| compound | space group | case | method | remark | result |
|---|---|---|---|---|---|
| amorphous Si3N4 with 4.3 NH2 and 4.3 NH per nm² | - | bis(ethylcyclopentadienyl)ruthenium adsorbed on a full inhibitor layer of methanesulfonic acid (bound by MeSO3H + NH2* → CH3SO3* + NH3; 3.4 per nm²), less one molecule per cell,, 1.16 nm² cell, gas at 10 Pa | transition-state theory on ωB97M-V//r2SCAN+rVV10 | not checked against measurements; one patch of a glass that a learned potential made; the slab has a lower form; with estimated vibrations | base-10 logarithm of the equilibrium fractional coverage of the intact adsorbate at 250 °C, without reactions -5.3 |
| Si(111) whose top-layer Si atoms each carry one H | - | etch step (*Si)2SiF2 + HF(g) + NH3(g) → (*Si)SiF3 + *SiH + NH3(g) (HF breaking the Si-Si back bond, with NH3 as the proton's relay; once the site has reacted with 1 HF), surface unit cell of 1.15 nm² | HSE06-D3(BJ)//r2SCAN+rVV10 | r2SCAN+rVV10 missed its lab check on barriers | ΔE‡ from an intermediate 0.82 eV; ΔE$_{TS}$ (relative to the separated reactants) -0.10 eV; reverse barrier from the adsorbed products 1.13 eV; max_(i<j) (E$_j$ − E$_i$) along the reaction path, including desorption 0.83 eV |
| hydrogen interstitial (H_i) in amorphous InGaZnO$_4$ | - | -1 charge, hydroxyl H on an O linked to Zn at 1.97, 2.10 Å and In at 2.18 Å, next O at 1.71 Å from H | r2SCAN | a learned potential made the glass; this method's wavenumbers just missed their lab check | harmonic O-H stretching frequency 3134 1/cm; O–H bond distance 0.993 angstrom; q$_{Bader}$(H) 0.62 e |
| D019 Al$_3$Y | - | (10$\bar{1}$0) single crystal, transport along [0001], fully diffuse surface scattering (p = 0) | r2SCAN + a Boltzmann size-effect model | not checked against measurements; its bulk resistivity comes from a calculation that missed its lab check | resistivity at 295 K for a film thickness of 5 nm 14.4 micro-ohm cm; resistivity at 295 K for a film thickness of 10 nm 12.1 micro-ohm cm; resistivity at 295 K for a film thickness of 20 nm 10.7 micro-ohm cm |
| a-Al$_2$O$_3$ with a surface OH coverage of 7.2 per nm² | - | reaction Mo(CO)6 → Mo(CO)5* + CO at a full inhibitor layer of 1-octanethiol (bound by OctSH + OH* → C8H17S* + H2O; 4.5 per nm²), 1.11 nm² surface unit cell, gas-phase pressure of 10 Pa | transition-state theory on HSE06-D3(BJ)//r2SCAN+rVV10 | not checked against measurements; from a constrained structure, not a true saddle; one patch of a glass that a learned potential made; the final products' energy is unknown; the slab has a lower form; with estimated vibrations | log10 of the net rate per site in s⁻¹ at 150 °C, ignoring competing reactions -50.7; log10 of the net rate per site in s⁻¹ at 250 °C, ignoring competing reactions -41.1; log10 of the net rate per site in s⁻¹ at 350 °C, ignoring competing reactions -34.5 |
| H adatom on Ir(111) at an initial EtCp coverage of 1.9 nm⁻² | - | 1.61 nm² surface supercell | r2SCAN+rVV10//rev-vdW-DF2 | the same calculation in rev-vdW-DF2 missed its lab check on clean surfaces; the clean surface's cell may differ in width | change in E$_{ads}$ with respect to the pristine surface (positive = less strongly bound) 0.19 eV |
| O-covered Mo(110) (0.50 ML, threefold sites, 2×1) | - | surface Mo atom (bonded to 2 O and 10 Mo, and to Cl of the adsorbate; 1.1 Å below the adsorbate-free surface's top heavy atom) beside intact adsorbed TiCl4, surface coverage 0.89 nm⁻² | PBEsol ΔSCF on r2SCAN+rVV10 geometries | its lab check passed, but had no case like this; partly dissociated, with a bond stretched by over 18%; at best metastable, as a reacted form is lower | Mo 3d5/2 binding energy (referenced to the Fermi level, calibrated to one measured line) 228.23 eV; Mo 3d5/2 CLS relative to the substrate component 0.33 eV |
| α-cristobalite SiO$_2$(101) surface with 4.9 single silanol groups per nm² | - | Cl atom (in Cl3HfMgO; bonded to Hf) of the adsorbed product of the step Mg-O-H* + HfCl4 → Mg-O-HfCl3* + HCl (earlier: MgCp2 binds at O-H and loses Cp as CpH, then H2O replaces the grafted group's Cp with OH, releasing CpH), surface coverage 0.61 nm⁻² | HSE06 ΔSCF on r2SCAN+rVV10 geometries | its lab check passed, but had no case like this; the product may have lower forms | Cl 2p3/2 core ionization energy (relative to the vacuum level of the surface with no adsorbate, calibrated using one experimental peak) 204.90 eV |
| a-GaZnO (Ga:Zn = 1:2) | - | O atom (bonded to 2 Ga and 1 Zn; 2.84 Å from the defect) at interstitial H (charge -1; as a hydroxyl; nearest metals Ga at 2.3 Å, Ga at 2.5 Å, Ga at 2.6 Å, Zn at 3.1 Å and Zn at 3.1 Å) | HSE06 on r2SCAN geometries | such values missed their lab check; a learned potential made the glass; metals trap two of the electrons, and in HSE06 such forms are almost never as stable as charge +1; the sign means little, as η is near 1 | ¹⁷O quadrupole coupling C_Q (eQV_zz/h) 4.36 MHz |
| hydrogenated amorphous silicon carbonitride (SiCN:H) with 39% H (modelled as Si36N22C28H54) | - | reaction Si-N + HCl → Si-Cl + H-N of one molecule with one Si-N bond, at one 1.77 Å bond picked as typical, with the attacked Si bonded to 3 N and 1 C, and the leaving N to 3 Si at angles of 118° and 122° to the bond | PBE0-D3(BJ) on r2SCAN+rVV10 geometries | barely checked against measurements; the glass is a bond-switching model; probably about 0.2 eV too low, to judge by coupled cluster on molecules; the highest of 2 saddles; the molecule is no longer intact at the start | E$_a$ (from the molecule's lowest state next to the bond) 0.80 eV |
| Ge | No. 227 | ordered alloy with boron at a site fraction x = 1/16 on the germanium sublattice, F$\bar{4}$3m Ge$_{15}$B simulation cell, zero net charge | r2SCAN | - | average lattice parameter a referred to the host unit cell 5.568 angstrom; ΔV per B atom vs. the undoped host -21.5 Å^3 |
| gaseous Ni(NMe2)⁺ | - | cation of: (dimethylamido)nickel | ωB97M-V//ωB97X-D3(BJ) | - | ground state multiplicity M 3 |
| F⁻-mediated Ge–Ge scission of Ge(GeH$_3$)(SiH$_3$)(OH)-GeH$_3$ (a cluster representing SiGe) in aqueous medium | - | 3 more waters included explicitly, 1 mol dm⁻³ etchant, proceeds directly with no adduct | ωB97M-V/SMD//B3LYP-D4 | this method missed its lab check; the vibrations don't confirm a saddle | electronic energy of the first transition state relative to the separated reactants (Ge-F forms and Ge-Ge breaks) 48.9 kJ/mol |
| Pt | Fm-3m | cleavage through a sheet of Cu on Pt sites in the (111) plane, 3.72 Cu per nm² or 1 per 4 primitive cells of the plane, neutral cell, cut between atomic planes 2.27 Å apart, with Cu on the relaxed surface after cleaving | r2SCAN | a lower, probably false magnetic state was set aside | vacuum work function (of the face with Cu) 5.5 eV |
| slab model of the tetragonal HfO$_2$ (112) surface (P42/nmc, free-standing, 8 cation layers) | - | top and bottom surfaces each with 4 H$_2$O added per 36 Å², Miller indices of the 3.6 × 3.6 × 5.2 Å cell | one-shot HSE06 on r2SCAN+rVV10 orbitals and geometries | not checked against measurements; it may have no barrier to the lower form; only metastable | E$_{form}$ from bulk monoclinic P21/c and free molecular H$_2$O at 0 K 15.3 meV per cation |
| Cu | Fm-3m | Mn on Cu's site | r2SCAN + defect scattering theory | the functionals differ widely | dρ_0/dc (c → 0) 2.54 μΩ cm per at.% |